HSE06//r²SCAN+rVV10 gives the reaction O(g) → O(surface) on 4H-SiC(000-1) surface with every top C atom bearing one H, once 1.0 O/nm² have been adsorbed (simulation cell with a 0.98 nm² cross-section parallel to the surface) (remark: r2SCAN+rVV10 missed its lab check on metals; a rebuilt layer, which a real surface needn't reach; on the hexagonally stacked one of this polytype's two terraces) a mean reaction energy (from zero up to this coverage) of -4.27 eV.
r²SCAN+rVV10 gives the reaction N(surface) + 3 HCl(g) → 3 Cl(surface) + NH3(g) on initially bare cubic TaN(100), after replacing 2.6 N per nm² by 3 Cl each (0.77 nm² cell) (remark: not checked against measurements; r2SCAN+rVV10's magnetism here may be an artefact; the starting surface has a lower form) a mean reaction energy (from 1.3 per nm² up to this coverage) of -4.48 eV.
RPBE//r²SCAN+rVV10 predicts that the reaction HF(g) → HF(surface, split or whole) on bare TiO2-terminated tetragonal SrTiO3(001) after adsorption of 2.5 HF per nm² (simulation cell with a 1.21 nm² cross-section parallel to the surface) (remark: not checked against measurements; a rebuilt layer, which a real surface needn't reach) has a mean reaction energy (from zero up to this coverage) of -1.52 eV and a mean reaction energy (from 0.8 per nm² up to this coverage) of -1.47 eV.
rev-vdW-DF2//r²SCAN+rVV10 predicts that the reaction HBr(g) → HBr(surface, split or whole) on initially bare β-Si3N4(10-10), after adsorbing 3.0 HBr per nm² (1.32 nm² cell) (remark: not checked against measurements; a rebuilt layer, which a real surface needn't reach) has a mean reaction energy (from zero up to this coverage) of -3.95 eV and a mean reaction energy (from 2.3 per nm² up to this coverage) of -3.55 eV.
rev-vdW-DF2//r²SCAN+rVV10 gives the reaction O(surface) + F2(g) → 2 F(surface) + 1/2 O2(g) on initially bare rutile GeO2(110), after replacing 0.9 O per nm² by 2 F each (1.07 nm² cell) (remark: not checked against measurements; sensitive to the slab's thickness) a mean reaction energy (from zero up to this coverage) of -4.34 eV.
RPBE//r²SCAN+rVV10 predicts that the reaction OH(surface) + HCl(g) → Cl(surface) + H2O(g) on hydroxylated α-quartz SiO2(0001) (9.7 geminal silanols per nm²) with 9.7 OH per nm² exchanged for Cl (simulation cell with a 1.44 nm² cross-section parallel to the surface) (remark: not checked against measurements; a rebuilt layer, which a real surface needn't reach) has a mean reaction energy (from zero up to this coverage) of 0.37 eV and a mean reaction energy (from 6.3 per nm² up to this coverage) of 0.37 eV.
RPBE//r²SCAN+rVV10 predicts that the reaction HF(g) → F(surface) + 1/2 H2(g) on F-covered Rh(100) at a coverage of 7.0 F atoms/nm², starting from the clean surface (simulation cell with a 1.15 nm² cross-section parallel to the surface) (remark: r2SCAN+rVV10 missed its lab check) has a mean reaction energy (from zero up to this coverage) of 0.27 eV.
RPBE//r²SCAN+rVV10 predicts that the reaction HCl(g) → HCl(surface, split or whole) on initially clean α-MoO3(010) surface after adsorption of 10.8 HCl molecules per nm² (simulation cell with a 1.29 nm² cross-section parallel to the surface) (remark: not checked against measurements; a rebuilt layer, which a real surface needn't reach; the slab may be too thin) has a mean reaction energy (from zero up to this coverage) of -0.06 eV and a mean reaction energy (from 7.0 per nm² up to this coverage) of 0.00 eV.
RPBE//r²SCAN+rVV10 gives the reaction S(g) → S(surface) on S adsorbed on clean ZrN(100), coverage 1.2 nm⁻² (simulation cell with a 0.84 nm² cross-section parallel to the surface) (remark: not checked against measurements) a mean reaction energy (from zero up to this coverage) of -4.30 eV.
RPBE//r²SCAN+rVV10 gives the reaction N(surface) + H2O(g) + 1/2 H2(g) → O(surface) + NH3(g) on initially clean NbN(100) with 10.3 nm⁻² N exchanged for O (simulation cell with a 0.78 nm² cross-section parallel to the surface) (remark: not checked against measurements; a rebuilt layer, which a real surface needn't reach) a mean reaction energy (from zero up to this coverage) of -0.51 eV and a mean reaction energy (from 7.7 per nm² up to this coverage) of -0.46 eV.
RPBE//r²SCAN+rVV10 gives the reaction Cl(surface) + 1/2 F2(g) → F(surface) + 1/2 Cl2(g) on Ge(100)-(2×1):Cl (one Cl on each dimer atom) with 0.8 Cl per nm² replaced by F (simulation cell with a 1.28 nm² cross-section parallel to the surface) (remark: r2SCAN+rVV10 missed its lab check on metals) a mean reaction energy (from zero up to this coverage) of -1.52 eV.
RPBE//r²SCAN+rVV10 predicts that the reaction O(surface) + H2S(g) → S(surface) + H2O(g) on originally bare m-WO3(001) slab with 5.5 S atoms/nm² substituted on O sites (simulation cell with a 1.08 nm² cross-section parallel to the surface) (remark: not checked against measurements) has a mean reaction energy (from zero up to this coverage) of 0.42 eV and a mean reaction energy (from 3.7 per nm² up to this coverage) of 0.85 eV.